We ran HSE06 hybrid DFT on MgHgCd2Te4 (space group I-4) and found that its calculated smallest direct gap is 1.55 eV.

We ran HSE06+D3 on ordered Hg0.2Cd0.8S (space group I-4) and found that its calculated smallest direct gap is 1.82 eV, its calculated band gap including spin-orbit coupling is 1.80 eV, its ρ is 5.48 g cm⁻³ and its energy above the convex hull of competing phases is 4 meV per atom. Experiment gives Hg0.2Cd0.8S (phase not stated) a density of 5.492 g/cm³ (orthorhombic, X-ray density from lattice parameters).